Ge-doped GaAs (F-43m, 8.1×10²⁰ cm⁻³, 3.7% of As sites substituted), periodic array of neutral dopants, at the undoped r2SCAN lattice, no spin-orbit coupling by TASK on r2SCAN geometries (remark: not checked against measurements) -> band velocity at the Fermi surface normalized to the undoped band's (corrected for the dopant array's band folding) 1, Bloch character of the unfolded band at the Fermi energy 86 %, proportion of the band's wavefunction weight on Ge sites at E = E$_F$ 9.6 %, host band weight on the substitution site before doping (at the Fermi surface) 2.7 %
copper dialuminide in I4/mcm, #140, iron substituting for copper (Fe$_{Cu}$) by PBEsol (remark: it's magnetic in only some functionals) -> m$_{loc}$(Fe defect), sign relative to the total moment of the cell 0.00 μB
C-doped GaAs (F-43m, 6.9×10²⁰ cm⁻³, 3.12% of As sites substituted), periodic array of neutral dopants, at the undoped r2SCAN lattice, no spin-orbit coupling by TASK on r2SCAN geometries (remark: the same calculation in HSE06 missed its lab check) -> calculated ΔE$_g$ on doping (host-like band edges) -0.213 eV
amorphous Si3N4 with 4.3 NH2 and 4.3 NH per nm², tetrakis(dimethylamido)hafnium adsorbed on a full inhibitor layer of hexafluoroacetylacetone (enol) (bound by Hhfac + NH2* → C5HO2F6* + NH3; 1.7 per nm²), less one molecule per cell,, 1.16 nm² cell by r2SCAN+rVV10 (remark: one patch of a glass that a learned potential made; the slab has a lower form) -> nearest-neighbour distance from the molecule's N to surface H 2.12 Å, Δz of the precursor's Hf from the undisturbed layer's top heavy atom, positive above it 0.1 Å, Bader charge of the adsorbate 0.06 e
gas-phase reaction Al(CH3CH(CH3)O)(CH3)2 + SiH(NH2)3 → AlH(CH3CH(CH3)O)(CH3) + Si(CH3)(NH2)3, second reactant: a molecular model of a hydride on nitride; surface modeled: silicon nitride by ωB97M-V//ωB97X-D3(BJ) (remark: not checked against measurements; another of the model's groups binds in the highest saddle, which may lie too low) -> ΔH‡ (298 K, singlet path, vs. separated reactants) 37.7 kJ mol⁻¹
SiMe2(NMe2)2 adsorbed on hydroxylated anatase TiO2(001), with 4.7 terminal OH per nm², coverage 0.78 per nm², reacted: SiC6H19N2 (with H from the surface, unbound) by r2SCAN+rVV10 (remark: not checked against measurements; the real surface's reconstruction is left out; other products may be lower) -> energy change on reactive adsorption of the gas-phase molecule (negative if exothermic) -1.42 eV
hydrogen interstitial (H_i) in a-InGaZnO$_4$ quenched at a rate of 270 K/ps by DD-PBE0 (remark: a learned potential made the glass; not checked against measurements) -> site-to-site standard deviation of the charge transition level ε(+1/-1) with the -1 state restricted to the hydride 0.19 eV
iridium in Fm$\bar{3}$m, #225, exchange of a solute Mn atom with a neighboring Ir vacancy, 2.72 Å jump with fractional vector 0, 0.5, 0.5 by PBEsol + a wind-force scattering model (remark: the same calculation in r2SCAN missed its lab check; its sign is often wrong in transition metals) -> electron-wind parameter K = ρZ_wind for I ∥ jump vector, counted negative when the wind drives the atom along the electron flow 29 μΩ-cm